crystal; space group; functional; V/N [Å^3/atom]
ZnBe2I4Br2; P42/m, tetragonal; r2SCAN+rVV10; 32.1
Y2Pt; Pnma, orthorhombic; DFT (LDA); 23.5